Calculations on the (100) surface of titanium molybdenum nitride Ti4MoN4 in I4/m, No. 87 (slab thickness = 13.2 Å) with r²SCAN yield a specific surface energy of 2.4 J/m2.
With r²SCAN, we obtain for the (100) surface of Mg5LaY2 intermetallic in I4/mmm, No. 139 (slab thickness = 10.6 Å) a specific surface energy of 1.0 J/m2.
With GGA-PBEsol, we obtain for the (110) surface of Zr4MnRh3 intermetallic in P4/mmm, No. 123 (slab thickness = 6.8 Å) a specific surface energy of 1.9 J/m2.
Calculations on the (10-10) surface of Ti2Rh3Cu intermetallic in P-3m1, No. 164 (slab thickness = 11.1 Å) with HSE (remark: doubtful: it includes the strain energy of another functional's geometry) yield a specific surface energy of 2.4 J/m2.